First-principles data

At the DD-PBE0 on HSE06 geometries level, a N–B defect pair (N$_\text{Si}$–B$_\text{Si}$) in diamond cubic silicon (charge -1, spin 1/2, about C3v symmetry, nucleus: Si with 4 Si at 2.36 Å, 5.59 Å from the atom with the most spin, mean of 3 alike) (remark: sensitive to the k-mesh) shows a Voronoi atomic spin population ρ of 0.016 electrons.